| compound | system | functional | remark | result |
|---|---|---|---|---|
| Re (0001) surface, no adsorbates | etch step SF6(g) → 3 F (each on 1 Re) + SF3 (near the surface, with no covalent bond to it), where the SF3 is held as a cation (SF6 breaking its S-F bond), 1.05 nm² supercell | rev-vdW-DF2//r2SCAN+rVV10 | not checked against measurements | energy of adsorption before the reaction step (negative if bound) -0.20 eV; energy of the product relative to the separated reactants -2.99 eV |
| Si0.5Ge0.5(100)-(2×1), with one H on each dimer atom | etch step (*Ge)2GeF2 + HF(g) → (*Ge)GeF3 + *GeH (HF breaking the Ge-Ge back bond; once the site has reacted with 1 HF), 1.22 nm² cell | ωB97M-V//r2SCAN+rVV10 with a CCSD(T) cluster correction | not checked against measurements; one random arrangement of the alloy | energy of adsorption before the reaction step (negative if bound) -0.42 eV; energy of the product relative to the separated reactants -0.04 eV |
| 4H-SiC(0001), with one H on each top Si atom | etch step (*C)3SiH + I(g) → (*C)3Si• + HI(g) (I• taking H), 0.98 nm² cell | HSE06-D3(BJ)//r2SCAN+rVV10 with a CCSD(T) cluster correction | not checked against measurements; on the hexagonally stacked one of this polytype's two terraces; without the halogen atom's spin-orbit coupling | energy change on adsorption of the intact reactant (negative if bound) -0.24 eV; reaction energy from separated reactants to separated products 0.74 eV |
| clean Si(111)-2x2, adatom model | reaction GaCl3(g) → GaCl2* + Cl* (dissociative adsorption; GaCl2 goes to the Si rest atom and Cl to the Si adatom) at an adatom and the nearest rest atom (bare Si and bare Si), 1.54 nm² supercell | HSE06-D3(BJ)//r2SCAN+rVV10 | not checked against measurements | energy of adsorption before reaction, with negative values for bound states -2.37 eV; E(product) − E(separated reactants) -2.82 eV |
| α-cristobalite SiO2(101) with 4.9 single Si-OH groups per nm² | reaction O-AlMe(OiPr)* + H → O-Al(OiPr)(CH2)* + H2 (hydrogen abstraction by a radical; following O-H* + AlMe2(OiPr) → O-AlMe(OiPr)* + CH4; the grafted Al is bonded to one O and one OH of the surface), 1.63 nm² supercell | ωB97M-V//r2SCAN+rVV10 | not checked against measurements | energy of adsorption before reaction, with negative values for bound states 0.06 eV; reaction energy from separated reactants to separated products -0.06 eV; E_rxn with the gaseous product still adsorbed, relative to the separated reactants -0.15 eV; ΔE_des of the gaseous product 0.10 eV |
| β-Si3N4(0001) surface with 6.0 NH2 groups and 6.0 NH groups per nm² | etch step (*N)2(*NH)Si(OH) + HCOOH(g) → (*N)(*NH)Si(OCHO)(OH) + *NH (HCOOH breaking the Si-N back bond (to *N)), cell area 1.50 nm² | HSE06-D3(BJ)//r2SCAN+rVV10 | not checked against measurements | energy change on adsorption of the intact reactant (negative if bound) -0.69 eV; energy change on forming the product from the separated reactants 1.14 eV; reaction energy ΔE at the best site identified (product minus isolated reactants) 0.35 eV |
| clean Ge(111)-2x2, adatom model | reaction Ge2H6(g) → GeH3* + GeH3* (dissociative adsorption; GeH3 goes to the Ge adatom and GeH3 to the Ge rest atom) at an adatom and the nearest rest atom (bare Ge and bare Ge), 1.66 nm² supercell | r2SCAN+rVV10 | not checked against measurements | energy of adsorption before reaction, with negative values for bound states -0.38 eV; E(product) − E(separated reactants) -1.34 eV |
| uncovered Pd(111) surface | reaction SiMe3(NMe2) → SiMe3* + NMe2* (dissociative adsorption), 1.05 nm² supercell | RPBE//r2SCAN+rVV10 | not checked against measurements; its electronic state is in doubt | energy of adsorption before reaction, with negative values for bound states 0.58 eV; E(product) − E(separated reactants) 1.29 eV; ΔE_rxn from the separated reactants to the product, at the most favourable site found 0.76 eV |
| adsorbate-free amorphous HfO2 | ligand transfer O* + COCl2 → O-COCl* + Cl*, which hands Cl to a top Hf atom (originally bonded to 5 O), 1.19 nm² supercell | rev-vdW-DF2//r2SCAN+rVV10 | not checked against measurements; one patch of a glass that a learned potential made | energy of adsorption before the reaction step (negative if bound) -0.90 eV; energy of the product relative to the separated reactants -2.89 eV; ΔE (separated reactants → product, best site) -3.35 eV |
| clean GaN(0001)-(2×2) with Ga adatoms | reaction NH3(g) → NH2* + H* (dissociative adsorption; NH2 goes to the Ga rest atom and H to the Ga adatom) at an adatom and the nearest rest atom (bare Ga and bare Ga), 1.05 nm² supercell | RPBE//r2SCAN+rVV10 | not checked against measurements | energy of adsorption before reaction, with negative values for bound states -1.03 eV; E(product) − E(separated reactants) -0.56 eV |
| clean Si(001)-2×1, with one Sb atom just under the site | reaction BH3(g) → BH2* + H* (dissociative adsorption) at the two atoms of one dimer (bare Si and bare Si), 2.36 nm² cell | RPBE//r2SCAN+rVV10 | not checked against measurements | energy of adsorption before reaction, with negative values for bound states -1.46 eV; E(product) − E(separated reactants) -1.40 eV |
| amorphous Ta2O5 with an areal OH density of 4.7 groups/nm² | reaction O-HfCl3* + H2O → O-HfCl2(OH)* + HCl (co-reactant's ligand exchange; following O-H* + HfCl4 → O-HfCl3* + HCl; the grafted Hf is bonded to two O and one OH of the surface), 1.27 nm² supercell | rev-vdW-DF2//r2SCAN+rVV10 | not checked against measurements; one patch of a glass that a learned potential made | energy of adsorption before reaction, with negative values for bound states -0.80 eV; reaction energy from separated reactants to separated products, best site found 0.10 eV |
| α-AlF3(01-12) plus one AlF3 unit | ligand transfer F* + BBr3 → Br* + BFBr2, which hands Br to the added Al atom (originally bonded to 5 F), 1.92 nm² supercell | rev-vdW-DF2//r2SCAN+rVV10 | not checked against measurements | energy of adsorption before the reaction step (negative if bound) -0.57 eV; reaction energy from the separated reactants to the separated products -0.28 eV; energy change from the separated reactants to the products as adsorbed, desorption not included -0.83 eV; energy change on desorption of the gaseous product 0.55 eV |
| hydroxylated (0001) surface of hexagonal La2O3 with 10.0 OH groups per nm² | reaction O-H* + AlMe2Cl → O-AlMeCl* + CH4 (first ligand exchange), 1.20 nm² supercell | HSE06-D3(BJ)//r2SCAN+rVV10 | not checked against measurements | energy of adsorption before reaction, with negative values for bound states -3.02 eV; reaction energy from separated reactants to separated products -3.84 eV; E_rxn with the gaseous product still adsorbed, relative to the separated reactants -4.08 eV; ΔE_des of the gaseous product 0.24 eV |